DFT results

LaCsSeTe (No. 160); PBEsol; effective mass of electrons 0.54 m0
AgAlGeO4 (No. 82), +2.4% biaxial strain in the (001) plane; SCAN; effective mass of electrons 0.46 m0
InGa4P2As3 (No. 44), -1% uniaxial strain along [010]; PBEsol; effective mass of electrons 0.05 m0
M-Nb2O5 (I4/mmm); r²SCAN; effective mass of electrons 0.53 m0; vs lab value: Nb2O5 (α): electron mass = 4 m_e (oxygen-deficient, n-type, Seebeck effect)
hexagonal SrNiO3, +0.8% biaxial strain in the (11-20) plane; PBEsol (remark: doubtful); effective mass of electrons 1.24 m0
HgSe (P3221); r²SCAN (remark: doubtful: two programs disagree under PBEsol); effective mass of electrons 0.61 m0; vs lab value: HgSe (F-43m): electron mass = 0.03 m_e (density-of-states)
C26H12S8 (No. 2), at 2 GPa; TASK (remark: doubtful); effective mass of electrons 1.90 m0
Al4NPAs2 (No. 115); PBEsol (remark: doubtful); effective mass of electrons 0.25 m0
ZnGaAlS4 (I-4), +2.4% biaxial strain in the (001) plane; PBEsol; effective mass of electrons 0.24 m0
Ca4As2HBr (R-3m); PBEsol+D3; effective mass of electrons 0.66 m0
Ag5Se2Cl (C2/m), +1.6% biaxial strain in the (001) plane; vdW-DF-C09; effective mass of electrons 0.21 m0
SnGeSc4S8 (No. 160); PBEsol; effective mass of electrons 0.81 m0
Bi3AlO6 (R3), at 9 GPa; mBJ; effective mass of electrons 1.13 m0
CdBi2S4 (No. 166); rev-vdW-DF2; effective mass of electrons 0.21 m0
SrPbMo2O8 (No. 82); revTPSS; effective mass of electrons 1.55 m0
Al6NAs5 (No. 146); r²SCAN; effective mass of electrons 0.16 m0
BaAs2O6 (No. 15), +0.75% uniaxial strain along [001]; r²SCAN; effective mass of electrons 0.50 m0
Be2AlGaSi2N6 (No. 1); PBEsol; effective mass of electrons 0.38 m0
Na3TeF (No. 221), +1.5% biaxial strain in the (001) plane; r²SCAN; effective mass of electrons 0.26 m0
Ba6SSe3Te2 (No. 12); r²SCAN (remark: doubtful); effective mass of electrons 0.41 m0
Kr (No. 229); TASK; effective mass of electrons 0.54 m0; vs lab value: Kr (solid, Fm-3m): electron mass = 0.5 m_e (from Wannier series of methyl iodide impurity, impurity absorption spectra)
Ca3HfTiO7 (No. 107), at 12 GPa; LAK; effective mass of electrons 0.70 m0
Li2CN2 (No. 139); TPSS; effective mass of electrons 0.77 m0
Al5PSb4 (No. 160), +1% biaxial strain in the (0001) plane; r2SCAN+rVV10; effective mass of electrons 0.18 m0